Calculated properties

[r2SCAN+rVV10] slab model of the orthorhombic Pbcn Hf0.5Zr0.5O2 (100) surface (free-standing, 6 cation layers), Miller indices referred to a 4.9 × 5.7 × 5.2 Å cell, alternating Hf and Zr planes, 1 H2O adsorbed per 30 Å² cell on each surface (remark: not checked against measurements): surface stress along the 5.21 Å cell edge (tensile positive) = 1.24 N/m, surface stress component perpendicular to the 5.21 Å axis (positive in tension) = 2.17 N/m, magnitude of the surface shear stress along the 5.21 Å cell edge = 0.93 N/m